Simulation summary

[r2SCAN] Ru (Fm3̄m), [211] tensile deformation with full transverse and shear relaxation (remark: past the first instability in r2SCAN): min. Ru-Ru distance at max. stress (neighbors defined at zero strain) = 2.58 Å, maximum Ru-Ru distance at maximum stress among pairs that are neighbors at zero strain = 3.04 Å